| crystal | space group | case | theory | result |
|---|---|---|---|---|
| hexagonal AuCd | P-6m2 | - | PBE+D3 | electronic density of states near the Fermi level (within about 0.2 eV) 0.324 states/eV per atom; mean Fermi speed 11.25 10⁵ m/s |
| rhombohedral Sc2InAlO6 | R3 | neutral scandium monovacancy (V_Sc) (site 2 of 2), 40-atom cell | DFT-PBE | total spin moment m_s of the cell 2.998 μB; maximum site-projected spin moment 0.456 μB |
| tetragonal Zn5S4Te (100) | I-4m2 | 4.0 Å film | SevenNet-l3i5 (machine-learned potential) | surface energy 0.26 J m⁻² |
| rhombohedral Mg2PBr (11-20) | R3m | 8.5 Å film | SCAN | ionisation energy 5.43 eV |